Computed values

Task: estimate the DFT-r2SCAN result for N migration by the interstitial mechanism in Os (P63/mmc) (at the highest saddle for diffusion in three dimensions, N next to 3 Os).
Answer: shortest N-Os interatomic distance 1.86 Å, distance from N to the nearest ideal Os lattice site 1.59 Å and site-to-site distance d for the N jump 1.63 Å